Computed values

- gas-phase ligand-exchange TS for TiF4 + SiCl4 → TiClF3 + SiCl3F, singlet path: ωB97X-D3(BJ) absolute value of the imaginary frequency 73 cm^-1, total Hirshfeld charge of the reactant 1 fragment -0.02 e
- In-Ga-Zn oxide (amorphous, 2:1:1 metal atomic ratio), Ga atom (bonded to 4 O; to 5 O without the defect; 2.36 Å from the defect) at an O vacancy (charge +2; the missing O was bonded to 2 In, 1 Ga and 1 Zn; nearest metals Zn at 2.2 Å, Ga at 2.4 Å, In at 2.4 Å, In at 2.6 Å and Zn at 3.5 Å): r2SCAN (remark: not checked against measurements; a learned potential made the glass; without the cell's charged background, about 0.2 eV higher per unit of positive charge; with the core hole its sign may differ) initial-state chemical shift of the Ga 1s binding energy from its mean in the defect-free film 0.42 eV, Ga 1s BE shift (initial state only, same atom, defective minus pristine) 0.38 eV